According to r2SCAN+rVV10, a single Bi adatom on bare InP(110) has a distance to the nearest P atom (at the easiest hop's saddle) of 2.83 Å, a height above the clean surface's outermost atom (at the easiest hop's saddle) of 1.33 Å, a Bader charge (at the easiest hop's saddle) of 0.26 e and a magnitude of its Hirshfeld spin moment (at the easiest hop's saddle) of 0.45 μB. According to ωB97M-V//ωB97X-D3(BJ), the gas-phase reaction Ir(Me-amd)(CO)₂ + NH₂ → Ir(CH₃NC(CH₂)NCH₃)(CO)₂ + NH₃ (Me-amd: N,N'-dimethylacetamidinate) (remark: this method missed its lab check on transition metals' reaction enthalpies) has a reaction enthalpy at 298 K of -44.2 kJ/mol, a Gibbs energy of reaction at 100 °C and 1 bar of -42.9 kJ/mol, a Gibbs energy of reaction at 200 °C and 1 bar of -43.0 kJ/mol, a Gibbs energy of reaction at 300 °C and 1 bar of -43.3 kJ/mol and a Gibbs energy of reaction at 400 °C and 1 bar of -43.6 kJ/mol. At the PBEsol ΔSCF on r2SCAN+rVV10 geometries level, a C atom (in C12H29N3Ta; bonded to 2 H, N and C; one of 4 alike) of the adsorbed product of the step O-H* + Ta(NtBu)(NEt2)3 → O-Ta(NtBu)(NEt2)2* + HNEt2 on hydroxylated m-ZrO₂(001) slab with 7.5 bridge-bonded OH per nm² of surface (coverage 0.93 per nm²) (remark: not checked against measurements; the product may have lower forms) shows a core-level C 1s binding-energy shift (relative to C bonded to 2 H, N and C in gaseous Ta(NtBu)(NEt2)3, a mean over 6 such atoms) of -0.63 eV. According to rev-vdW-DF2, H abstraction from HCHO* forming HCO* and H* on Ir(111) functionalized with 3.1 acac per nm² (1.61 nm² cell, acac: acetylacetonate) (remark: this method missed its lab check on clean surfaces' barriers; the layer has a lower arrangement that the search missed; the layer rearranges into a higher form than its reference, and a lower one may exist; the search may have missed a lower arrangement of the layer; any barrier to entering the layer is left out; the saddle is mainly another motion than the bond's breaking) has an energy of the transition state relative to the gas-phase reactant of -0.70 eV. At the LAK with a full core hole on r2SCAN geometries level, an O atom (neighbours Zn at 1.98 Å (which has 5 O), In at 2.06 Å (5 O), In at 2.24 Å (6 O)) in non-crystalline In-Zn oxide of metal composition In:Zn = 2:1 (defect-free, quenched sample 3, 1 eV broadening, energy scale calibrated to ZnO's measured peak) (remark: such values missed their lab check; a learned potential made the glass) shows an onset of the O K-edge absorption (where the cross-section reaches 0.25 Mb) of 530.97 eV, a centroid of the O K-edge absorption (over 528 to 548 eV) of 538.06 eV, a peak energy of the O K-edge absorption (1st of 2 peaks) of 534.3 eV and a peak energy of the O K-edge absorption (2nd of 2 peaks) of 538.6 eV. At the HSE06-D3(BJ)//r2SCAN+rVV10 with a CCSD(T) cluster correction level, the etch step (*C)3Si• + CH3Cl(g) → (*C)3SiCl + CH3(g) (the dangling bond taking Cl from CH3Cl) on (0001) face of 4H-SiC with one hydrogen atom bonded to every surface silicon atom (0.98 nm² cell) (remark: this method missed its lab check on barriers; on the hexagonally stacked one of this polytype's two terraces; semilocal DFT tends to lower or remove radicals' barriers) shows an activation barrier (from the adsorbed state) of 0.25 eV, a transition-state energy (relative to the separated reactants) of 0.05 eV, a reverse barrier (from the adsorbed products) of 1.46 eV and an overall barrier (largest rise from any state to a later one, desorption included) of 0.25 eV. According to r2SCAN molecular dynamics, the recoil ejection of MoF from the surface of single-layer MoS₂ in which S has been replaced by F at a density of 2.9 per square nanometre (kick along the outward normal to the group MoF as a whole with ligands that it shared with its neighbours, which has 3 Mo-S, 2 Mo-F and 1 F-Mo bonds to the surface and whose Mo lies 1.51 Å below the highest atom, 1.40 nm² cell at 0 K, one trajectory after a recoil of 11.29 eV, the departing fragment being the kicked atoms with any ligands that hung on them, less any that have broken away) has a kinetic energy of the departing fragment along the normal (at 133.88 fs) of 2.01 eV, a kinetic energy of the departing fragment along the normal (at 164.79 fs) of 1.81 eV, a kinetic energy of the departing fragment along the normal (at 193.4 fs) of 1.42 eV, a kinetic energy of the departing fragment along the normal (at 231.2 fs) of 1.25 eV and a kinetic energy of the departing fragment along the normal (at 267.16 fs) of 0.72 eV. According to ωB97M-V//r2SCAN+rVV10, the reaction Ca* + 2 F* + 2 Ga(NMe2)3(g) → Ca vacancy + Ca(NMe2)2(g) + 2 GaF(NMe2)2(g) at a top Ca atom (originally bonded to 7 F) on CaF2(111) (1.52 nm² cell) (remark: r2SCAN+rVV10 missed its lab check on which materials etch) has an overall reaction energy per atom removed of 8.64 eV. According to r2SCAN+rVV10, polar Pca2₁ ZrO₂ containing Er on 6.25% of cation sites together with compensating O-site vacancies on 1.56% of O sites (clamped to the polar phase's (001) plane at 0% biaxial strain, in its own lowest orientation, one quasi-random Zr30Er2O63 cell) (remark: not checked against measurements) has a shortest edge of the pseudocubic cell of 5.075 Å, a middle edge of the pseudocubic cell of 5.110 Å and a longest edge of the pseudocubic cell of 5.279 Å. According to LAK ΔSCF on r2SCAN geometries, an Al atom (bonded to 11 Ti at 2.81 to 2.97 Å; 3.1 Å from the defect's centre; 4.1 Å into the electrode from the electrode's other outer plane) at a Ti vacancy (4.1 Å into the electrode from the electrode's outer plane) in a stack of (001)-oriented monoclinic HfO₂ between (001)-oriented Ti₃AlC electrodes (remark: atoms' shifts narrowly missed their lab check; one small model of the interface; the stack's own moments are left out; the frozen core made Al's shifts 12% off in test molecules) has a core-level Al 2p binding-energy shift (relative to the mean line inside the electrode without the defect) of -0.18 eV. According to HSE06-D3(BJ)//r2SCAN+rVV10, the reaction O-H* + Sn(iPr)(NMe2)3 → O-Sn(iPr)(NMe2)2* + HNMe2 (first ligand exchange) on hydroxylated α-Al₂O₃(0001), with 15.3 bridging OH per nm² (1.37 nm² cell) (remark: not checked against measurements; includes a rearrangement after desorption) has a desorption energy of the gaseous product of -0.68 eV. At the r2SCAN level, an In atom (bonded to 6 O; 2.61 Å from the defect) at interstitial H (charge -1; as a hydroxyl; nearest metals In at 2.5 Å, In at 2.5 Å, Zn at 2.5 Å, In at 2.6 Å and In at 2.7 Å) in amorphous indium gallium zinc oxide with an atomic ratio of In:Ga:Zn = 5:1:3 (remark: such values missed their lab check, which had only other elements; a learned potential made the glass; it may ionize in a larger cell; metals trap two of the electrons, and in HSE06 such forms are almost never as stable as charge +1; includes a lasting rearrangement of the glass) shows a quadrupole coupling C_Q of ¹¹⁵In of 106 MHz and a field-gradient asymmetry η of 0.24. According to r2SCAN+rVV10, a single Co adatom on the Ru(0001) surface whose outermost layer is one-quarter Ti (remark: the added element's arrangement is assumed) has a distance to the nearest Ru atom (at its lowest site) of 2.41 Å, a height above the clean surface's outermost atom (at its lowest site) of 1.67 Å, a Bader charge (at its lowest site) of 0.12 e and a magnitude of its Hirshfeld spin moment (at its lowest site) of 2.28 μB. At the r2SCAN level, InGaZnO4 (R3m) with Re on 11.1% of the Zn sites (1.4×10²¹ cm⁻³) (crystal with Ga and Zn in separate layers, periodic array of neutral dopants, at the undoped r2SCAN lattice, site symmetry 1, no spin-orbit coupling) (remark: not checked against measurements; another form is close in energy, and other methods may prefer it) shows a calculated mean energy of the second-lowest majority-spin impurity band in the gap (above the valence band edge) of 1.37 eV, a calculated bottom of the second-lowest majority-spin impurity band in the gap (above the valence band edge) of 1.35 eV, a calculated top of the second-lowest majority-spin impurity band in the gap (above the valence band edge) of 1.39 eV, a filling of the second-lowest majority-spin impurity band in the gap of 100 %, a share on Re of the second-lowest majority-spin impurity band in the gap of 68 % and a share on Re's neighbors of the second-lowest majority-spin impurity band in the gap of 20 %. According to rev-vdW-DF2, SiH₂I₂ on Si-terminated NbSi₂(101̄2) with 3.9 preadsorbed N(CH₃)₂ per nm² (1.53 nm² cell) (remark: an adsorbed state may be short-lived; it may split as it lands) has a net Bader charge on the adsorbate of 0.01 e, a work function change on adsorption of 0.11 eV and a highest harmonic wavenumber of the adsorbate of 2192 cm-1. According to r2SCAN, an O atom (bonded to 2 Ga and 1 Zn; 3.35 Å from the defect) at an O vacancy (charge 0; the missing O was bonded to 2 In, 1 Ga and 1 Zn; nearest metals In at 1.7 Å, Zn at 1.9 Å, Ga at 2.1 Å, In at 2.7 Å and Zn at 3.7 Å) in amorphous In-Ga-Zn oxide (In:Ga:Zn = 2:1:3) (remark: such values missed their lab check; a learned potential made the glass) has a quadrupole coupling C_Q of ¹⁷O of 5.86 MHz and a field-gradient asymmetry η of 0.36. At the HSE06 level, the Al-Zn pair (Al_Ga–Zn_Ga) in alpha-GaN (charge 0, spin 1/2, about C1 symmetry, nucleus: Ga with 4 N at 1.93 to 1.96 Å, 1.95 Å from the atom with the most spin, the 3rd highest in isotropic coupling's size of 3 such) (remark: the isotropic part lacks core polarization) shows an isotropic ⁶⁹Ga hyperfine coupling a of -89.0 MHz and an axial ⁶⁹Ga hyperfine coupling b (A∥ = a + 2b) of 1.49 MHz. According to HSE06, Li on Zn's site next to Sn on In's site in InGaZnO4 (P2/m) (with its cations ordered, on the In site with 6 O neighbours at a mean 2.19 Å, net spin 1 μB at charge +1 and 0 μB at charge 0, in a metastable form at charge +1) (remark: the pair isn't bound at some charges) has a transition level above valence band (+1/0) of 0.22 eV and a transition level below conduction band (+1/0) of 2.80 eV. According to optB86b-vdW on r2SCAN geometries, vacancy-mediated Sb diffusion in IrAl (Pm3̄m, cubic) (on Al's site, paired with a vacancy of Al) (remark: not checked against measurements; an upper bound; activation energies built on it missed their lab check) has a migration barrier (in all three dimensions) of 1.91 eV and a top of the highest hop in which the guest moves (above the lowest guest-vacancy pair) of 1.58 eV. According to RPBE//rev-vdW-DF2, the surface reaction CH₃N(CH₂)CH₂_ads → CH₃N(CH)CH₂_ads + H_ads on single-crystal Pt(111) (remark: not checked against measurements) has a reaction energy (each species adsorbed separately) of -0.30 eV. At the r2SCAN+rVV10 level, one H2 molecule in amorphous phase of La₂Si₂O₇ (at one cell's bottleneck, in a ring of 3 La, 2 Si and 5 O atoms, centred 1.97 Å from the nearest atom of the undisturbed glass, closest contact H to O 1.99 Å) (remark: not checked against measurements; a learned potential made the glass; bonds of the glass change; the barrier is only a lower bound for its path; a lower path may be missing) shows a barrier to permeation (highest point of the easiest path through the glass, relative to the free gas) of 0.84 eV, a barrier to diffusion (highest point of the easiest path through the glass, relative to the lowest site) of 1.09 eV and a zero-point correction to the barrier to permeation of 0.13 eV. At the HISS + one-dimensional multiphonon theory with HSE06 coupling level, the H-O pair (Hᵢ–Oᵢ) in cubic In₂O₃ (net spin 1 μB at charge +2 and 0 μB at charge +1, in a metastable form at charge +2) (remark: the pair isn't bound at some charges; other routes probably dominate; such values missed their lab check badly, and real capture can be far faster) shows a direct multiphonon capture cross-section at 300 K (electron capture at charge +2) of 8.6e-19 cm². According to HISS, the vacancy-O pair (V_Ge–Oᵢ) in zinc blende SiGe (an ordered alloy, net spin 0 μB at charge 0 and 1 μB at charge -1, in a metastable form at charge -1) (remark: this method missed its lab check) has a transition level above valence band (0/-1) of 0.76 eV and a transition level below conduction band (0/-1) of 0.59 eV. According to r2SCAN molecular dynamics, the recoil ejection of F from the surface of initially bare diamond(100), with symmetric dimers (2×1), then modified (added F: 2.0 per nm²) (kick along the outward normal to the F atom, which has 1 F-C bond to the surface and is outermost, 1.01 nm² cell at 0 K, one trajectory after a recoil of 5.804 eV) has a greatest force pulling the F back of 4.36 eV/Å, a rise of the F at the greatest force of 0.44 Å, an angle of its flight from the normal (as the F comes clear) of 14 degrees, a kinetic energy of its lateral motion (as the F comes clear) of 0.05 eV, a kinetic energy of the slab (as the F comes clear) of 0.32 eV and a largest displacement in the slab (as the F comes clear) of 0.14 Å. According to one-shot HSE06 on r2SCAN+rVV10 orbitals and geometries, a free-standing (011) film of 8 cation layers cut from monoclinic (P21/c) Hf0.5Zr0.5O2 (Hf and Zr in alternate planes, with 3 × (O replaced by 2 F) on each face per 38 Å² cell) (remark: this method missed its lab check; the k-mesh can miss a band edge) has an ionisation energy (from the bulk band edge, mean of both faces) of 10.48 eV. According to r2SCAN, an O atom (bonded to 3 In and 1 Zn; 3.02 Å from the defect) at an O vacancy holding one H (charge +1; as H on metal; the missing O was bonded to 3 In and 1 Zn; nearest metals In at 2.2 Å, In at 2.3 Å, Zn at 2.7 Å, In at 2.7 Å and Zn at 3.6 Å) in amorphous indium gallium zinc oxide with an atomic ratio of In:Ga:Zn = 10:1:1 (remark: such values missed their lab check; a learned potential made the glass) has a quadrupole coupling C_Q of ¹⁷O of -2.99 MHz and a field-gradient asymmetry η of 0.86. At the HISS + one-dimensional multiphonon theory with HSE06 coupling level, the Si-Si pair (Si_Hf–Si_Hf) in monoclinic HfO₂ (P2₁/c, monoclinic) (net spin 0 μB at charge 0 and 1 μB at charge -1) (remark: one charge is never the lowest (negative U); one vibration describes it poorly; from an extrapolated curve; such values missed their lab check badly, and real capture can be far faster) shows a direct multiphonon capture cross-section at 300 K (electron capture at charge 0) of 1.5e-24 cm². According to r2SCAN+rVV10, the band of the O-H stretch of hydrogen-bonded OH bonded to Si (one mode per cell) at the reacting site after the step O-H* + HfCp(NMe2)3 → O-Hf(NMe2)3* + CpH on α-cristobalite SiO2(101) with 4.9 single silanols per nm² (1.6 nm² cell) (remark: not checked against measurements; the product may have lower forms) has an infrared intensity (per cell, field normal to the surface) of 670 km/mol. At the HSE06 ΔSCF on r2SCAN geometries level, an O atom (neighbours Ga at 1.91 Å (which has 4 O), In at 2.05 Å (5 O), In at 2.14 Å (5 O); 2.52 Å from the defect) at an O vacancy holding one H (charge -1; as H on metal; the missing O was bonded to 2 In, 1 Ga and 1 Zn; nearest metals Ga at 1.9 Å, Zn at 2.1 Å, In at 2.2 Å, In at 2.4 Å and In at 3.6 Å) in amorphous indium gallium zinc oxide with an atomic ratio of In:Ga:Zn = 3:2:1 (remark: not checked against measurements; a learned potential made the glass; it may ionize in a larger cell; metals trap two of the electrons, and in HSE06 such forms are almost never as stable as charge +1; without the cell's charged background, about 0.2 eV higher per unit of positive charge) shows a core-level O 1s binding-energy shift (relative to its element's mean in the defect-free film) of -0.80 eV. According to r2SCAN+rVV10, an extra hydrogen atom in an interstitial position near the boundary between SiO₂ (amorphous) and MoS₂ (monolayer) (0.4 Å into the monolayer MoS2 from interface 2, bonded to 1 O at charge +1, bonded to 1 S at charge -1) (remark: one site in one model; includes a wider rearrangement of the stack; the same calculation in HSE06 missed its lab check) has an effective correlation energy U (charge 0) of -0.06 eV. At the PBEsol on r2SCAN+rVV10 geometries level, rutile-structured TiO₂ with 1 boron substituted for titanium and 1 interstitially incorporated hydrogen per 16 formula units (lowest arrangement found, stress-free, space group P1, the ideal rutile cell's axes a ≤ b) (remark: not checked against measurements; the rutile cell can't hold a distortion that may lower it) shows a mean Born effective charge of O along a of -2.92 e, a mean Born effective charge of O along b of -2.90 e, a mean Born effective charge of O along c of -3.53 e, a mean Born effective charge of H along a of 1.00 e, a mean Born effective charge of H along b of 0.47 e and a mean Born effective charge of H along c of 0.71 e. At the RPBE on r2SCAN geometries level, a Be atom occupying an Ir lattice site in IrSi (Pnma, orthorhombic) (rich limits set by the pure elements or spontaneous vacancies, ignoring other compounds) (remark: not checked against measurements) shows a solution energy (Ir-rich, Be from bulk Be) of 0.93 eV and a solution energy (Si-rich, Be from bulk Be) of -0.40 eV.